Calculated properties

When the Si adatom on Ir/Si-terminated MnP-type IrSi(010) (ideal cut) is calculated with RPBE (remark: the same calculation in r2SCAN missed its lab check on pure metals' adatoms; the perfect crystal would probably distort at 0 K; this ideal face wouldn't be stable in equilibrium; the crystal distorts easily, so it may depend on the cell; may not be converged with the cell's size), the activation energy of diffusion, formation plus migration (along [100], stoichiometric crystal at 300 °C) is 1.43 eV and the activation energy of diffusion, formation plus migration (across [100], stoichiometric crystal at 300 °C) is 1.69 eV.
We ran DFT (PBEsol) on Ir vacancy in IrAl [Pm-3m] (remark: the same calculation in r2SCAN missed its lab check on diffusion in compounds; pairs of vacancies form at almost no cost in this crystal) and found that its activation energy of diffusion, formation plus migration (stoichiometric crystal at 300 °C) is 4.66 eV.
We ran RPBE on Si_Pd–V_Pd defect complex in Pd2Si [P-62m] (remark: the same calculation in r2SCAN missed its lab check on diffusion in compounds; its lowest form is 2 × Pd vacancy plus Si interstitial; a lower path may exist; may not be converged with the cell's size; may depend on the cell's size; the crystal distorts easily, so it may depend on the cell) and found that its activation energy of diffusion, formation plus migration (along c, stoichiometric crystal at 300 °C) is 3.38 eV.
We ran DFT (PBEsol) on the Si vacancy on Ni/Si-terminated fluorite NiSi2(331) (ideal cut, lowest-energy termination) (remark: the same calculation in r2SCAN missed its lab check on pure metals' adatoms; which defect holds an off-stoichiometry is unsure; this ideal face wouldn't be stable in equilibrium) and found that its activation energy of diffusion, formation plus migration (along [-110], stoichiometric crystal at 300 °C) is 2.14 eV and its activation energy of diffusion, formation plus migration (across [-110], stoichiometric crystal at 300 °C) is 2.68 eV.